First-principles data

DFT-r2SCAN gives LaMoN₃ (R3c) (remark: without LO-TO splitting) a highest-frequency Γ mode without LO–TO splitting of 942 1/cm.
r2SCAN+rVV10 predicts that As₂CdHg₃I₂ (Pmc2₁) has a volume per atom of 32.8 Å^3/atom.
derived from AMSET without the carriers' screening of phonons (r2SCAN's bands fitted to HSE06's, with spin-orbit coupling), and from the phonons' Boltzmann equation (r2SCAN) gives sulvanite-type Cu₃Te₄V (P4̄3m) (temperature: 300) a peak dimensionless figure of merit for electron carriers at 300 K with the calculated phonon thermal conductivity κ_ph of 0.16.
the Bethe-Salpeter equation (on r2SCAN's bands) gives Cs₂F₆RhTl (Fm3̄m) a lowest singlet exciton binding energy from the Bethe–Salpeter equation of 3.468 eV and a ΔE_ST of 583.2 meV.